Simulation summary

[vdW-DF-cx] orthorhombic AlSZr3 (space group Cmcm), Pb_Zr center (15-fold site), 1/18 substitution: density of states within about 0.4 eV of the Fermi level = 0.629 states/eV per atom
[HSE06] monoclinic ordered YSc1.5Al0.5N3 (space group Pm): computed widest gap near the Fermi level = 1.104 eV, computed gap between filled and empty levels = 1.104 eV
[r2SCAN+rVV10] cubic Cl6Cs2MnTl (110) (space group Fm-3m), 7.5 Å thick layer (remark: doubtful: it includes the strain energy of another functional's geometry): surface energy = 0.27 J/m²
[HSEsol] tetragonal CaSiN2 (calcium silicon nitride) (space group I-42d), (110) surface plane, 5.5 Å thick layer (remark: doubtful: it includes the strain energy of another functional's geometry): surface energy = 1.68 J/m²
[HSE06] monoclinic ordered CdSnP1.5Sb0.5 (space group C2): computed band gap = 0.77 eV
[TASK] monoclinic ordered Rb1.5K0.5AgSb (space group Pm), Te_Sb center (site 2 of 2), 1/8 substitution: largest spin moment on one atom = 0.066 μB
[HSE06] tetragonal AgSe2Y (space group P-42_1m): energy of formation = -1.45 eV per atom
[HSE06] cubic AlLi2Pt (110) (space group F-43m), 8.5 Å thick layer: work function = 3.91 eV
[EAM (force field)] tetragonal Ag2Cu (001) (space group P4/nmm), 11.1 Å thick layer: surface energy = 0.98 J/m²
[r2SCAN+D3(BJ)] hexagonal AsC2PTi4 (space group P-6m2): density of states within about 0.4 eV of the Fermi level = 0.509 states/eV per atom
[HSE06+D3(BJ)] AlSeAt (space group C2/m): computed widest gap near the Fermi level = 1.900 eV, computed gap between filled and empty levels = 1.900 eV
[HISS] tetragonal Ca3Pd4Zr (110) (space group P4/mmm), 9.6 Å thick layer: computed band gap = 0.00 eV